Compound & Symmetry & System & Method & Remark & Result \\
\hline
the Ni vacancy on Al-terminated CsCl-type NiAl(210) & - & ideal cut, lowest-energy termination & RPBE & the same calculation in r2SCAN missed its lab check on pure metals' adatoms & migration barrier (along [001]) 1.04 eV; activation energy of diffusion, formation plus migration (along [001], stoichiometric crystal at 300 °C) 1.56 eV \\
α-Al2O3 & R-3c & interstitial Li, charge +1, no free-carrier scattering, 1e20 defects/cm³, averaged over directions & r2SCAN + T-matrix and Boltzmann transport & this method missed its lab check on dopants that give free carriers; the defect's scattering is probably a little low & lattice thermal conductivity at 300 K (free paths limited by boundaries to 20 nm) 12.1 W/(m K); lattice thermal conductivity at 300 K (free paths limited by boundaries to 100 nm) 20.4 W/(m K); lattice thermal conductivity at 300 K (free paths limited by boundaries to 1000 nm) 30.6 W/(m K) \\
gaseous AuCl(C2Me2) & - & C2Me2: 2-butyne & PBE0-D3(BJ) & - & dipole moment 6.92 D; HOMO energy -6.94 eV; calculated HOMO-LUMO gap 5.88 eV; zero-point energy 228.7 kJ/mol; standard entropy at 298 K 393 J/(mol K); harmonic wavenumber of the strongest infrared band 1048 cm-1 \\
OH-terminated α-cristobalite SiO$_{2}$(101), 4.9 single SiOH/nm² & - & reaction O-SiH(NMe2)2* + H2O + H2O → O-SiH(NMe2)(OH)* + HNMe2 + H2O (co-reactant's ligand exchange; following O-H* + SiH(NMe2)3 → O-SiH(NMe2)2* + HNMe2; the grafted Si is bonded to one O of the surface), 1.63 nm² surface cell & r2SCAN+rVV10 & - & lower bound on the transition state's imaginary frequency 68 cm-1 \\
Au & - & diffusion of the Ru$_\text{Au}$-V$_\text{Au}$ complex, path: the lowest for long-range travel & RPBE & a rival form or path lies close; the same calculation in PBEsol missed its lab check & lowest principal value of the saddle's elastic dipole less the ground state's orientation average (positive if it expands the crystal) 2.1 eV; middle principal value of the saddle's elastic dipole less the ground state's orientation average (positive if it expands the crystal) 2.5 eV; highest principal value of the saddle's elastic dipole less the ground state's orientation average (positive if it expands the crystal) 8.0 eV \\
cuprite Cu$_{2}$O & - & calcium-for-copper substitution & HSE & a further charge may be stable; this method missed its lab check & highest stable charge 1 e; lowest stable charge 0.00 e \\
single gas-phase pair of neutral Ru atoms & - & zero of energy at infinitely separated atoms, lowest electronic state obtained & scalar-relativistic PBE0 & not checked against measurements & interaction energy (0.7 Å apart) 927.9 eV; interaction energy (0.8 Å apart) 535.7 eV; interaction energy (0.9 Å apart) 310.7 eV; interaction energy (1 Å apart) 183.4 eV; interaction energy (1.1 Å apart) 108.7 eV; interaction energy (1.2 Å apart) 63.67 eV \\
F⁻ production by DEA to gas-phase CF$_{2}$BrI with CFBrI as the neutral fragment & - & - & CCSD(T)//ωB97X-D3(BJ) & not checked against measurements & thermochemical threshold energy at 0 K 1.41 eV \\
the reaction cyclo[C(CH2CH3)CH2CH2CH2CH2]* → cyclo[C(CH2CH3)CH2CH2CH2CH]* + H* on Ni/Si-terminated NiSi(010) (axes b < a < c) & - & - & rev-vdW-DF2 & - & C-H distance in the transition state (breaking bond) 1.67 Å; magnitude of the transition state's imaginary frequency (rigid slab) 893 cm-1; net Bader charge on the adsorbate in the transition state -0.75 e; zero-point correction to the forward barrier -0.14 eV \\
otherwise H-covered Si(110) & - & band of the scissor of SiH2 bonded to Ge and Si (one mode per cell) at the reacting site after the step Si2H6(g) → Si2H5* + H* (at two bonded surface atoms (bare Ge and bare Ge)), 1.3 nm² cell & GGA-PBEsol & not checked against measurements; the product may have lower forms; rough, from few k-points & infrared intensity (per cell, summed over both in-plane directions) 11 km/mol \\
Si0.5Ge0.5(100)-(2×1), with one H on each dimer atom, after replacing 4.9 H per nm² by I & - & removal of one surface atom as SiI4(g), 1.23 nm² cell & RPBE//r2SCAN+rVV10 & not checked against measurements; an upper bound; one random arrangement of the alloy & removal energy (at the easiest site found, with any ligands taken from the surface) 2.57 eV \\
clean (110) surface of molybdenum & - & reaction [C4H7O]* + Mo(PhEt)2 → [C4H7O]Mo(PhEt)* + PhEt (Mo(PhEt)2 = bis(ethylbenzene)molybdenum) at a full inhibitor layer of butanal (bound by butanal → C4H7O* + ½ H2; 5.9 per nm²), surface cell area 1.54 nm², p = 10 Pa & transition-state theory on rev-vdW-DF2//r2SCAN+rVV10 & not checked against measurements; a higher saddle may lie on the way; from a constrained structure, not a true saddle; the true top may be higher; with estimated vibrations & log10 of the rate constant of the reaction from the adsorbed state in s⁻¹ (250 °C) -18.7 \\
interstitial Mo in amorphous AlN & - & q = +3 e, Fermi level in mid-gap, arithmetic mean over the global-minimum sites of the cells & r2SCAN+rVV10 on r2SCAN geometries & not checked against measurements; a learned potential made the glass & solution energy (against bulk Mo) 4.29 eV; solution energy (against a free Mo atom) -1.69 eV \\
tetragonal BaTiO3 & P4mm & S on O's site, on the 1b site with 2 Ti neighbours at a mean 2.05 Å & DD-RSH-CAM & the perfect host is probably unstable at 0 K; this charge state isn't settled & distance from the S atom to its nearest neighbour, O (charge +4) 1.56 Å; displacement of the S atom from the lattice site (charge +4) 0.11 Å; distance from the S atom to its nearest neighbour, O (charge +2) 1.66 Å; displacement of the S atom from the lattice site (charge +2) 0.16 Å; distance from the S atom to its nearest neighbour, Ti (charge 0) 2.29 Å; displacement of the S atom from the lattice site (charge 0) 0.10 Å \\
thermal ALD of MoSi2 on Si-terminated hexagonal MoSi2(10-11) from MoF5, then SiH4, then H2 & - & doses: 10 Pa for 2 s then 100 Pa for 10 s then 100 Pa for 10 s, with 5 s purges & a mean-field microkinetic model on optB88-vdW//rev-vdW-DF2 (worse than guessing on published processes) & this model missed its lab check; some by-products' volatility is assumed; saturation is unsure, as dense layers rebuild the surface; self-limited growth, off the film's composition & net Mo growth per cycle (100 °C) 1.6 atoms/nm²; net Si growth per cycle (100 °C) 0.64 atoms/nm² \\
electron-induced loss of a singly charged hydrogen cation from gas-phase PH$_{2}$I leaving neutral PHI and 2 free electrons & - & - & ωB97M-V//ωB97X-D3(BJ) & not checked against measurements & thermochemical threshold energy at 0 K 16.74 eV \\